Calculated properties

- hexagonal Li3Sb (P63/mmc), Pb substituting for Li (9-fold site), 1 in 18: r2SCAN+rVV10 calculated widest gap near the Fermi level 0.989 eV, calculated gap between filled and empty levels 0.000 eV; vs measured: undoped Li3Sb (α, Na3As type, P63/mmc): band gap 1.0 eV (thermal gap, approximate)
- Ga4AsP3 (No. 215): GGA-PBE (remark: doubtful) static dielectric constant 13.9
- TlNaSb2Te4 (No. 2), neutral missing Sb atom, 32-atom cell: GGA-PBEsol mean outward shift of the defect site's first shell of neighbours -0.105 Å, largest shift of a host atom 0.350 Å
- MgCd5Te5Se (Cm): PET-OMat-S (machine-learned potential) transverse speed of sound in a polycrystal 1.599 km/s, elastic Debye temperature 163.6 K
- wurtzite InSb, (11-20) face, 9.2 Å film: SCAN ionization energy 4.90 eV; vs measured: InSb (F-43m): ionisation energy 4.8 eV (photoemission threshold)
- Cu3InO2 (No. 3), (1 0 0) face, 13.6 Å film: GGA-PBEsol surface energy 0.48 J/m2
- TaNaO3 (No. 161), (11-20) face, 5.5 Å film: r²SCAN surface energy 1.05 J/m2
- NbTaYLaO8 (No. 5): MACE-MPA-0 (machine-learned potential) formation energy -3.34 eV/atom
- AlGaN2 (No. 123), (1 1 0) face, 14.5 Å film: GGA-PBEsol surface energy 1.22 J/m2
- HgZn3Cd6Se2Te8 (No. 5): r²SCAN hole mass (harmonic mean over directions) 0.195 m_e, energy of mixing from Cd3Hg2SeTe4 and Cd3Zn2SeTe4 in the I-4m2 structure 0.332 meV/atom
- ZnCdS2 (No. 156), (11-20) face, 8.0 Å film: GGA-PBE calculated smallest direct gap 2.109 eV
- Ga3PAs2 (No. 156), neutral missing As atom (site 1 of 4), 36-atom cell, from the pure elements: GGA-PBE formation energy 2.91 eV
- wurtzite CuCl, (11-20) face, 5.7 Å film: LDA ionization energy 5.87 eV
- Ti3ZrO8 (No. 8), neutral missing Ti atom (site 2 of 3), 36-atom cell: vdW-DF-C09 net spin moment of the cell 4 μB, largest spin moment on one atom 0.660 μB
- Ni3Co3PdFe2 (No. 157): GGA-PBEsol density 9.450 g/cm³, mean distance to the nearest neighbour 2.446 Å, lattice constant a 4.356 Å, lattice constant c 6.106 Å, mean distance from Fe to its 12 nearest neighbours 2.514 Å, mean distance from Pd to its 12 nearest neighbours 2.529 Å
- NbTaN (No. 156), (11-20) face, 7.8 Å film: GGA-PBEsol surface energy 2.97 J/m2